Q: What does vdW-DF-C09 give for Co₂InSb (cobalt indium antimonide) (C2/m) (-4.5% biaxial strain in the (100) plane)?
A: The electronic DOS in a window of about ±0.2 eV centered on the Fermi energy is 1.102 states/eV per atom.

Q: What does PET-MAD-S 1.6 (machine-learned potential) give for CuIn3As2Se2 (P-4m2) (+3% uniaxial strain along [110])?
A: The cell volume per atom is 26.6 Å³/atom.

Task: estimate the DFT (r2SCAN) result for HfMo₂Cr intermetallic (P2/m).
Answer: electronic DOS in a window of about ±0.2 eV centered on the Fermi energy 0.824 states/eV per atom and average Fermi velocity 4.537 10⁵ m/s

Q: What does revTPSS give for Pb4Sn2Nb2O13 (Imm2)?
A: The electron effective mass is 0.34 m_0.